{"compound": "wurtzite GaN doped with 16.7% B on the cation sites", "system": "(0001) film, -1% biaxial strain, one Ga40B8N48 SQS", "method": "DFT-r2SCAN", "remark": "not checked against measurements", "a [Å]": 3.046, "lattice parameter c [Å]": 5.076}
{"compound": "polar orthorhombic (Pca21) Hf0.5Zr0.5O2 with Si on 6.25% of the cation sites and uncompensated vacancies on 1.56% of the O sites", "system": "stress-free, one quasi-random Hf15Zr15Si2O63 cell", "method": "r2SCAN+rVV10", "remark": "not checked against measurements", "a [Å]": 5.272, "cell length b [Å]": 5.021, "lattice parameter c [Å]": 5.044}
{"compound": "polar orthorhombic (Pca21) HfO2 with Ce on 6.25% of the cation sites", "system": "(001) film at +3% biaxial strain, one quasi-random Hf30Ce2O64 cell", "method": "DFT-r2SCAN", "remark": "not checked against measurements", "a [Å]": 5.426, "cell length b [Å]": 5.210, "lattice parameter c [Å]": 5.016}
{"compound": "Hg2Cd", "space_group": "I4/mmm", "method": "DFT-PBEsol", "remark": "the lattice has imaginary phonons at 295 K in one or more functionals", "lattice constant a [Å]": 3.950, "c [Å]": 8.605, "measured": "a = 3.965, c = 8.607 Å (C11b)"}
{"compound": "Cd3In", "space_group": "Pm-3m", "method": "DFT-r2SCAN", "remark": "the lattice has imaginary phonons at 295 K in one or more functionals", "lattice constant a [Å]": 4.499}
{"compound": "Al-doped ferroelectric orthorhombic HfO2 (Pca2_1) with 12.5% of the cations substituted, the dopants clustered on neighboring sites and charge-compensating vacancies on 3.12% of the O sites", "system": "fully relaxed Hf28Al4O62 supercell", "method": "DFT-HSE06", "remark": "not checked against measurements", "a [Å]": 5.251, "cell length b [Å]": 4.987, "lattice parameter c [Å]": 5.043}
{"compound": "oxygen-deficient Nd-doped rutile TiO2 (2 Ti-site Nd and 1 O vacancy in 12 f.u.)", "system": "lowest-energy config. found, stress = 0, SG P1, ideal rutile axes, a ≤ b", "method": "DFT-PBEsol", "remark": "not checked against measurements; the rutile cell is partly reconstructed; the rutile cell can't hold a distortion that may lower it", "lattice constant a [Å]": 4.547, "unit-cell dimension b [Å]": 4.653, "c [Å]": 3.153, "volume per formula unit [Å³]": 33.19, "largest cell-angle deviation Δθ_max from 90° [degrees]": 4.1}